compound & space group & theory & volume [Å3/atom] \\
\hline
Al1 Cu2 Pt1 & P3̄m1 & r²SCAN & 13.4 \\